Computed values

DFT (r2SCAN) predicts that incorporated water (one molecule, as H2O or two hydroxyls) in low-density InGaZnO4 glass (ρ = 4.75 g·cm⁻³) (charge 0, as two hydroxyls, with O bonded to Zn at 2.03 Å, Zn at 2.07 Å, In at 2.20 Å, and O bonded to Zn at 1.95 Å, In at 2.19 Å) (remark: a learned potential made the glass) has a highest harmonic frequency from a partial Hessian of the defect atoms only of 3532 cm⁻¹ and an average net Bader charge on that O of -1.26 e.